VO2F (Cc); HSE06; calculated band gap 2.92 eV
TiMoO4F2 (Pc); r²SCAN+rVV10; ΔHf -2.83 eV per atom